Calculated properties

monoclinic LaTaO4 in P2_1/c, monoclinic by DFT (PBE) → avg. NN distance at the La site (7 neighbors) 2.518 angstrom